DFT results

Formula & Symmetry & Case & Theory & Result \\
\hline
HfLi$_{2}$Na$_{2}$O$_{4}$ & No. 12 & neutral Li-site vacancy (VLi), calculated in a cell of 27 atoms & vdW-DF-cx & total spin magnetic moment of the cell 1 μB; largest local spin magnetic moment μ$_{spin}$ 0.215 μB \\
Al$_{4}$Bi$_{2}$O$_{9}$ & No. 55 & Cr substituting for Al (CrAl) (4-fold site), 1 out of 8 & PBEsol+SOC & total spin magnetic moment of the cell 2.982 μB; largest local spin magnetic moment μ$_{spin}$ 2.593 μB; magnitude of the largest atomic orbital magnetic moment 0.068 μB \\